Simulation summary

According to DFT (PBE), an atomically thin sheet of CrBr3 has a minimum optical phonon frequency ω_min at the Γ point (imaginary modes negative) of 63.80 1/cm.
At the SevenNet-l3i5+D3(BJ) (machine-learned potential) level, tetradymite-type Sb2SeTe2 (R-3m, no. 166) (applied [11-20]–[0001] shear of +2.25%) shows a minimum optical phonon frequency ω_min at the Γ point (imaginary modes negative) of 40.71 1/cm.
According to rev-vdW-DF2, ZnSnO2 (P4/nmm) has a minimum optical phonon frequency ω_min at the Γ point (imaginary modes negative) of -134.7 1/cm.
According to DFT (PBE), NbTaP2 (Imm2, no. 44) ((010) in-plane biaxial strain of -3%) has a minimum optical phonon frequency ω_min at the Γ point (imaginary modes negative) of 168.4 1/cm.